Crystal, Space group, Theory, Result
monoclinic Pd₂MnF₆, P2₁, r2SCAN+U, theoretical band gap 1.49 eV
Sr9Dy4Ga2O18, P-3c1, HSE06 hybrid DFT, density 6.36 g/cm³; energy above competing phases 70 meV/atom